WC predicts that Hf3ZrSe8 (P1) has a hole conductivity effective mass (directional harmonic mean) of 0.267 m₀ and a mixing energy relative to ZrSe2 and HfSe2 in the Pca21 structure of 0.269 meV/atom.